DFT results

[DFT (r2SCAN)] tetragonal CdGa2GeN4 [I-42m, No. 121]: electron effective mass = 0.15 electron masses